Computed values

Compound & Symmetry & System & Theory & Theoretical widest gap near the Fermi level [eV] & Theoretical gap between filled and empty levels [eV] & experiment \\
\hline
ordered GaTe$_{0.5}$Se$_{0.375}$S$_{0.125}$ & P1, no. 1 & cadmium substitutional on gallium ($\mathrm{Cd_{Ga}}$) (site 3 of 8), 1-in-16 replacement & HSE06+D3(BJ) & 0.807 & 0.000 & - \\
MoS$_{2}$Cl$_{3}$ & P2$_{1}$/c, no. 14 & - & HSE06+D3(BJ) & 2.322 & 2.322 & - \\
NaCaLuH6 & P-6 & neutral Na-on-Ca antisite, 54-atom cell & optB88-vdW & 3.404 & 0.000 & - \\
Cs3As2Cl9 & P-3m1 & - & mBJ & 3.061 & 3.061 & - \\
Ag3SI & R3 & Br substituting for I, 1 in 9 & HISS & 2.064 & 2.064 & undoped Ag3SI (β, Pm-3m): optical gap 1.11 eV (298 K, annealed, photoacoustic spectroscopy) \\
Pb$_{3}$Zr$_{2}$TiO$_{9}$ & P3m1, no. 156 & neutral oxygen vacancy ($\mathrm{V_{O}}$) (next to 1 Ti and 1 Zr), 30-atom simulation cell & PBEsol & 1.465 & 0.566 & - \\
Mg$_{2}$Zn$_{5}$Te$_{7}$ & Imm2, no. 44 & copper substitutional on zinc ($\mathrm{Cu_{Zn}}$) (site 2 of 3), 1-in-10 replacement & HSE06 & 2.046 & 0.000 & - \\
ZrRuI6 & P31m & neutral Ru interstitial, 24-atom cell & rVV10 & 0.384 & 0.384 & - \\